Simulation summary

| Crystal | Space group | System | Method | Formation energy E_f [eV] |
|---|---|---|---|---|
| Hg₅MgSeTe₅ | P1, no. 1 | neutral Hg vacancy (site 3 of 5), supercell size: 36 atoms, reference: pure elements | r2SCAN | 1.74 |